When the gas-phase reaction Cr(CO)5(NH3) → Cr(CO)4(NH3) + CO is calculated with a collision-limit estimate on ωB97M-V//PBE0-D3(BJ) (remark: not checked against measurements), the log10 of an upper bound on the high-pressure rate constant in s⁻¹ (200 °C) is 3.3, the log10 of an upper bound on the high-pressure rate constant in s⁻¹ (300 °C) is 6.0 and the log10 of an upper bound on the high-pressure rate constant in s⁻¹ (400 °C) is 7.8. We ran PBEsol on rescaled r2SCAN geometries on cleavage along a (01-12) plane decorated with H interstitials in lithium tantalate in R3c, no. 161 (LiNbO3-type structure, 7.12 H per nm² or 2 per primitive cell of the plane, neutral cell, cut between atomic planes 1.03 Å apart, with Li outermost on one side and O on the other) (remark: not checked against measurements; may depend on the slab's thickness) and found that its change in the relaxed work of separation per H atom (its segregation energy from the crystal to the new surface, negative if it embrittles) is -1.01 eV, its relative change in the relaxed work of separation (from the pure crystal's) is -57.7 % and its relaxed work of separation (both faces together) is 0.847 J/m². When the elementary step SiH3Cl* → SiH3* + Cl* on CoSi(100) (Co/Si termination) precovered with 1.9 cyclopentadienyl (Cp) per nm² (1.56 nm² cell) is calculated with RPBE//rev-vdW-DF2 (remark: it may split as it lands; the barrier may be too high, as the path starts above the reactants' lowest state), the activation barrier from the adsorbed reactant is 0.59 eV. When the band of the symmetric C-H stretch of CH3 bonded to N (one mode per cell) at the reacting site after the step SiMe3(NMe2) → SiMe3* + NMe2* on clean p(2×2)-reconstructed Ge(100) surface with asymmetric dimers (1.3 nm² cell) is calculated with GGA-PBEsol (remark: the product may have lower forms), the harmonic wavenumber is 2844 cm-1. When the reaction O-H* + Nb(OEt)5 → O-Nb(OEt)4* + EtOH (first ligand exchange) on hydroxylated α-Al2O3(0001) slab carrying 15.3 bridging OH groups per square nanometre (1.37 nm² cell) is calculated with transition-state theory on r2SCAN+rVV10 (remark: this method missed its lab check on barriers; the products lie above the transition state), the log10 of the rate constant of crossing the barrier in s⁻¹ (from the adsorbed state, 100 °C) is 6.7, the log10 of the rate constant of crossing the barrier in s⁻¹ (from the adsorbed state, 200 °C) is 8.0, the log10 of the rate constant of crossing the barrier in s⁻¹ (from the adsorbed state, 300 °C) is 8.8 and the log10 of the rate constant of crossing the barrier in s⁻¹ (from the adsorbed state, 400 °C) is 9.4. We ran BEEF-vdW on rev-vdW-DF2 geometries on an ordered monolayer of the carboxylic acid C3H6O2 (R-COOH → RCOO* + H*, R = ethyl, H* on a surface anion) on bare wurtzite ZnO(10-10) (3.98 molecules per nm², 2 per cell) (remark: not checked against measurements) and found that its reaction energy per molecule (from the uncoated surface and the gas, negative if favourable) is -2.02 eV. We ran HISS on V_N near the HfO2/GaN(0001) interface (4.1 Å into the GaN from interface 1, the Ga face, (0001), of GaN against HfO2, at a site bonded to 4 Ga) (remark: one site in one model; the same calculation in HSE06 missed its lab check) and found that its effective correlation energy U (charge +2) is -0.11 eV, its effective correlation energy U (charge +1) is 2.65 eV and its effective correlation energy U (charge 0) is -0.03 eV. We ran r2SCAN+rVV10 on rescaled r2SCAN geometries on Ar trapped at a vacancy in Ru in P63/mmc (Ar next to 12 Ru) (remark: not checked against measurements; the small cell strains the interstitial, raising its energy) and found that its binding energy of interstitial Ar to the vacancy (positive if they attract, without zero-point energy) is 8.23 eV and its binding energy of interstitial Ar to the vacancy (positive if they attract, with zero-point energy from r2SCAN) is 8.28 eV. We ran binary-encounter-Bethe (BEB) theory on G0W0 levels//ωB97X-D3(BJ) on gaseous [LiI]2 (name: lithium iodide dimer) (remark: not checked against measurements) and found that its electron energy at the peak of the ionization cross section is 48 eV. We ran LDA on Ca-Hf co-doped h-BN-like GaN (16.7% Ca, 16.7% Hf of cation sites), constrained to be planar (clamped to the wurtzite phase's (0001) plane at -2% biaxial strain, one quasi-random Ga32Ca8Hf8N48 cell) (remark: not checked against measurements) and found that its lattice constant a is 3.251 Å and its lattice constant c is 5.321 Å. When an O atom (neighbours In at 2.07 Å (which has 5 O), In at 2.16 Å (5 O), In at 2.21 Å (6 O), Zn at 2.37 Å (6 O)) in a-InGaZnO (In:Ga:Zn = 2:1:3) (defect-free, quenched sample 2, 1 eV broadening, energy scale calibrated to ZnO's measured peak) is calculated with r2SCAN with a full core hole (remark: not checked against measurements; a learned potential made the glass), the peak cross-section of the O K-edge absorption (1st of 4 peaks) is 0.79 Mb, the peak cross-section of the O K-edge absorption (2nd of 4 peaks) is 0.98 Mb, the peak cross-section of the O K-edge absorption (3rd of 4 peaks) is 0.62 Mb and the peak cross-section of the O K-edge absorption (4th of 4 peaks) is 0.36 Mb. We ran GGA-PBEsol on diffusion of the interstitial O along the Σ5 (210)[001] symmetric tilt grain boundary in L12 Al3Sc (remark: not checked against measurements) and found that its migration barrier (along [001]) is 0.62 eV, its migration barrier (along [1-20]) is 0.66 eV, its migration barrier in the easiest direction minus the bulk's is 0.20 eV and its migration barrier in the easiest direction minus the bulk's, plus the segregation energy is -0.52 eV.